Calculated properties

Crystal	Space group	System	Method	Remark	Result
β-gallium oxide	C2/m	(Ca_{Ga} + V_{O}) complex, Ga site with 4 O neighbours at a mean 1.84 Å and O site with 3 Ga neighbours at a mean 1.91 Å, magnetic moment 1 μ_B at q = +2 and 0 μ_B at q = +1, metastable configuration at q = +1	HSE06 + one-dimensional multiphonon theory	other routes probably dominate; such values missed their lab check badly, and real capture can be far faster	direct multiphonon capture cross-section at 300 K (electron capture at charge +2) 2.4e-24 cm²; direct multiphonon capture cross-section at 450 K (electron capture at charge +2) 1.1e-22 cm²; direct multiphonon capture coefficient at 300 K (electron capture at charge +2) 5.4e-17 cm³/s; activation energy of the capture cross-section near 300 K (electron capture at charge +2) 0.22 eV
hexagonal gallium nitride	-	(Be_{Ga} + Zn_{Ga}) complex, net spin moment: 1 μB for charge +1, 0 μB for charge 0	HSE06 + one-dimensional multiphonon theory	one charge is never the lowest (negative U); from an extrapolated curve; such values missed their lab check badly, and real capture can be far faster	direct multiphonon capture cross-section at 300 K (hole capture at charge 0) 8.4e-16 cm²; direct multiphonon capture cross-section at 150 K (hole capture at charge 0) 8.3e-16 cm²; direct multiphonon capture cross-section at 450 K (hole capture at charge 0) 8.6e-16 cm²; direct multiphonon capture coefficient at 300 K (hole capture at charge 0) 8.4e-09 cm³/s; activation energy of the capture cross-section near 300 K (hole capture at charge 0) 0.00 eV
m-zirconia	-	Pt_{Zr}, total spin moment of 1 μB in the -1 charge state and 0 μB in the -2 charge state, with a metastable structure in the -2 charge state	DD-r²SCAN + one-dimensional multiphonon theory with HSE06 coupling	one charge is never the lowest (negative U); depends on where the coupling is taken; such values missed their lab check badly, and real capture can be far faster	direct multiphonon capture cross-section at 300 K (electron capture at charge -1) 3.3e-18 cm²
zinc-blende GaP	F-43m	interstitial Ga, net spin 0 μB at charge +1 and 1 μB at charge 0	HISS + one-dimensional multiphonon theory with HSE06 coupling	one charge is never the lowest (negative U); one vibration describes it poorly; from an extrapolated curve; other routes probably dominate; such values missed their lab check badly, and real capture can be far faster	direct multiphonon capture cross-section at 300 K (electron capture at charge +1) 3.3e-17 cm²
anatase (titanium dioxide)	-	Fe_{Ti}, net spin moment: 4 μB for charge 0, 5 μB for charge -1	DD-r²SCAN + one-dimensional multiphonon theory with HSE06 coupling	other routes probably dominate; depends on where the coupling is taken; such values missed their lab check badly, and real capture can be far faster	direct multiphonon capture cross-section at 300 K (electron capture at charge 0) 2.1e-21 cm²
monoclinic InGaZnO4 (IGZO)	P2/m	(Ga_{Zn} + V_{Zn}) complex, ordered-cation model, N↑ − N↓ equivalent to 1 μB at q = +2 and 0 μB at q = +1	HISS + one-dimensional multiphonon theory with HSE06 coupling	one charge is never the lowest (negative U); other routes probably dominate; such values missed their lab check badly, and real capture can be far faster	direct multiphonon capture cross-section at 300 K (electron capture at charge +2) 1.1e-15 cm²
beta-silicon nitride	-	(B_{Si} + C_{N}) complex, N site in a shell of 3 Si, mean radius 1.73 Å, charge states +2 and +1 with net moments of 0 μB and 1 μB respectively	DD-r²SCAN + one-dimensional multiphonon theory with HSE06 coupling	depends on where the coupling is taken; such values missed their lab check badly, and real capture can be far faster	direct multiphonon capture cross-section at 300 K (hole capture at charge +1) 3.7e-21 cm²
C-type scandium oxide	-	F_{O}, net spin moment: 1 μB for charge 0, 0 μB for charge -1	HISS + one-dimensional multiphonon theory with HSE06 coupling	such values missed their lab check badly, and real capture can be far faster	direct multiphonon capture cross-section at 300 K (electron capture at charge 0) 1.3e-16 cm²
quartz (silica)	P3_221	(V_{O} + V_{O}) complex, total spin moment of 1 μB in the +1 charge state and 0 μB in the 0 charge state, with a metastable structure in the 0 charge state	DD-r²SCAN + one-dimensional multiphonon theory with HSE06 coupling	one charge is never the lowest (negative U); other routes probably dominate; depends on where the coupling is taken; such values missed their lab check badly, and real capture can be far faster	direct multiphonon capture cross-section at 300 K (electron capture at charge +1) 5.7e-23 cm²
diamond (carbon)	-	Cl_{C}, net spin moment: 1 μB for charge +2, 2 μB for charge +1	HISS + one-dimensional multiphonon theory with HSE06 coupling	the spin is unsure; the carrier changes its orbital on the way; such values missed their lab check badly, and real capture can be far faster	direct multiphonon capture cross-section at 300 K (hole capture at charge +1) 6.8e-23 cm²
wurtzite AlN	P63mc	Na on Al's site, net spin 3 μB at charge +1 and 2 μB at charge 0	HSE06 + one-dimensional multiphonon theory	the spin is unsure; depends on where the coupling is taken; such values missed their lab check badly, and real capture can be far faster	direct multiphonon capture cross-section at 300 K (hole capture at charge 0) 1.1e-15 cm²; direct multiphonon capture cross-section at 150 K (hole capture at charge 0) 1.4e-15 cm²; direct multiphonon capture cross-section at 450 K (hole capture at charge 0) 1e-15 cm²; direct multiphonon capture coefficient at 300 K (hole capture at charge 0) 1e-08 cm³/s; activation energy of the capture cross-section near 300 K (hole capture at charge 0) -0.01 eV
bixbyite In2O3	Ia-3	Zn on In's site next to a vacancy of In, on the In site with 6 O neighbours at a mean 2.18 Å and the In site with 6 O neighbours at a mean 2.19 Å, net spin 3 μB at charge +1 and 2 μB at charge 0	DD-r²SCAN + one-dimensional multiphonon theory with HSE06 coupling	the same atoms are lower as another defect; the spin is unsure; the carrier changes its orbital on the way; the host also self-traps holes; from an extrapolated curve; near or past the s-wave limit, so it only shows fast capture; such values missed their lab check badly, and real capture can be far faster	direct multiphonon capture cross-section at 300 K (hole capture at charge 0) 7.7e-15 cm²
monoclinic hafnium oxide	P2_1/c	(Y_{Hf} + H_{i}) complex, total spin moment of 1 μB in the -1 charge state and 0 μB in the -2 charge state, with a metastable structure in the -2 charge state	DD-r²SCAN + one-dimensional multiphonon theory with HSE06 coupling	one charge is never the lowest (negative U); a lower electronic state was found; the pair isn't bound at some charges; such values missed their lab check badly, and real capture can be far faster	direct multiphonon capture cross-section at 300 K (electron capture at charge -1) 6e-17 cm²
diamond cubic Si	Fd-3m	Pt on Si's site next to interstitial F, net spin 1 μB at charge 0 and 0 μB at charge -1, in a metastable form at charge 0	HISS + one-dimensional multiphonon theory with HSE06 coupling	from an extrapolated curve; other routes probably dominate; such values missed their lab check badly, and real capture can be far faster	direct multiphonon capture cross-section at 300 K (electron capture at charge 0) 1.7e-22 cm²; direct multiphonon capture cross-section at 300 K (hole capture at charge -1) 6.5e-20 cm²
ordered Hf0.5Zr0.5O2	Pc	O_{i}, net spin moment: 1 μB for charge -1, 0 μB for charge -2	DD-r²SCAN + one-dimensional multiphonon theory with HSE06 coupling	one charge is never the lowest (negative U); the host also self-traps holes; from an extrapolated curve; near or past the s-wave limit, so it only shows fast capture; depends on where the coupling is taken; such values missed their lab check badly, and real capture can be far faster	direct multiphonon capture cross-section at 300 K (hole capture at charge -2) 1.3e-14 cm²
cubic Y2O3	Ia-3	Co on Y's site, on the Y site with 6 O neighbours at a mean 2.28 Å, net spin 3 μB at charge -1 and 2 μB at charge -2, in a metastable form at charge -1	HSE06 + one-dimensional multiphonon theory	a real capture probably passes through an excited state; one vibration describes it poorly; such values missed their lab check badly, and real capture can be far faster	direct multiphonon capture cross-section at 300 K (electron capture at charge -1) 3.1e-19 cm²; direct multiphonon capture cross-section at 150 K (electron capture at charge -1) 7e-22 cm²; direct multiphonon capture cross-section at 450 K (electron capture at charge -1) 3.4e-18 cm²; direct multiphonon capture coefficient at 300 K (electron capture at charge -1) 5e-12 cm³/s; activation energy of the capture cross-section near 300 K (electron capture at charge -1) 0.18 eV
CuAu-I ordered In0.5Ga0.5As	-	Pd_{Ga}, net spin moment: 1 μB for charge 0, 0 μB for charge -1	r²SCAN + one-dimensional multiphonon theory with HSE06 coupling	one charge would lose its carrier to a band; other routes probably dominate; such values missed their lab check badly, and real capture can be far faster	direct multiphonon capture cross-section at 300 K (electron capture at charge 0) 1.2e-21 cm²
cubic MgO (magnesium oxide)	Fm-3m	O_{i}, net spin moment: 0 μB for charge 0, 1 μB for charge -1	r²SCAN + one-dimensional multiphonon theory with HSE06 coupling	one charge is never the lowest (negative U); other routes probably dominate; such values missed their lab check badly, and real capture can be far faster	direct multiphonon capture cross-section at 300 K (hole capture at charge -1) 6.8e-18 cm²
zincblende gallium arsenide	F-43m	(Sn_{Ga} + V_{As}) complex, net spin moment: 0 μB for charge 0, 1 μB for charge -1	HISS + one-dimensional multiphonon theory with HSE06 coupling	the same atoms are lower as another defect; such values missed their lab check badly, and real capture can be far faster	direct multiphonon capture cross-section at 300 K (electron capture at charge 0) 1.5e-15 cm²
wurtzite zinc oxide	-	Bi_{Zn}, net spin moment: 0 μB for charge +3, 1 μB for charge +2	DD-r²SCAN + one-dimensional multiphonon theory with HSE06 coupling	one vibration describes it poorly; other routes probably dominate; such values missed their lab check badly, and real capture can be far faster	direct multiphonon capture cross-section at 300 K (electron capture at charge +3) 2.5e-23 cm²
4H-SiC	P63mc	Cl on C's site next to interstitial F, on the hexagonal site of C, net spin 1 μB at charge +1 and 0 μB at charge 0	r²SCAN + one-dimensional multiphonon theory with HSE06 coupling	depends on the cell's size; other routes probably dominate; such values missed their lab check badly, and real capture can be far faster	direct multiphonon capture cross-section at 300 K (electron capture at charge +1) 5.4e-14 cm²
rutile SnO2	P42/mnm	Ni on Sn's site, net spin 1 μB at charge +1 and 0 μB at charge 0	DD-r²SCAN + one-dimensional multiphonon theory with HSE06 coupling	a lower electronic state was found; near or past the s-wave limit, so it only shows fast capture; such values missed their lab check badly, and real capture can be far faster	direct multiphonon capture cross-section at 300 K (hole capture at charge 0) 6e-14 cm²
alpha-germanium	-	(As_{Ge} + V_{Ge}) complex, net spin moment: 1 μB for charge 0, 0 μB for charge -1	HSE06 + one-dimensional multiphonon theory	the spin is unsure; depends on the cell's size; from an extrapolated curve; near or past the s-wave limit, so it only shows fast capture; such values missed their lab check badly, and real capture can be far faster	direct multiphonon capture cross-section at 300 K (hole capture at charge -1) 1.8e-13 cm²; direct multiphonon capture cross-section at 150 K (hole capture at charge -1) 1.1e-13 cm²; direct multiphonon capture cross-section at 450 K (hole capture at charge -1) 2e-13 cm²; direct multiphonon capture coefficient at 300 K (hole capture at charge -1) 3.5e-06 cm³/s; activation energy of the capture cross-section near 300 K (hole capture at charge -1) 0.01 eV
BN	F-43m	interstitial B, net spin 0 μB at charge +1 and 1 μB at charge 0, in a metastable form at charge +1	HISS + one-dimensional multiphonon theory with HSE06 coupling	the carrier changes its orbital on the way; one vibration describes it poorly; from an extrapolated curve; such values missed their lab check badly, and real capture can be far faster	direct multiphonon capture cross-section at 300 K (hole capture at charge 0) 1.4e-19 cm²
α-alumina	-	(Ga_{Al} + H_{i}) complex, total spin moment of 0 μB in the +1 charge state and 1 μB in the 0 charge state, with a metastable structure in the 0 charge state	HSE06 + one-dimensional multiphonon theory	one charge is never the lowest (negative U); from an extrapolated curve; near or past the s-wave limit, so it only shows fast capture; such values missed their lab check badly, and real capture can be far faster	direct multiphonon capture cross-section at 300 K (electron capture at charge +1) 5.6e-13 cm²; direct multiphonon capture cross-section at 150 K (electron capture at charge +1) 9.7e-13 cm²; direct multiphonon capture cross-section at 450 K (electron capture at charge +1) 4.4e-13 cm²; direct multiphonon capture coefficient at 300 K (electron capture at charge +1) 1.1e-05 cm³/s; activation energy of the capture cross-section near 300 K (electron capture at charge +1) -0.02 eV